* Y4As3Te [P63/mmc]: r2SCAN+rVV10 average Y Bader charge 1.77 e, average As Bader charge -1.90 e, average Te Bader charge -1.39 e
* KMoO2(AsO4) [Pnma]: r2SCAN + SOC valence-band spin-splitting energy 0.00 meV, valence-band spin-splitting strength α_v 0.00 eV Å, conduction-band spin splitting 0.00 meV, spin-splitting strength α in the conduction band 0.00 eV Å